According to AM05, Mg2AgPd3Al4 (P1) (remark: doubtful: it includes the strain energy of another functional's geometry) has a ΔH_mix relative to MgAg2Al2 (C2/m) and MgPd2Al2 (C2/m) of -7.311 meV per atom.